{"formula": "Ca4Sb2O (001)/CaO2 (001) junction", "xc": "r2SCAN+rVV10", "work of separation [J/m²]": 2.72, "shortest distance across [Å]": 2.21, "interface dipole [eV]": -0.0264}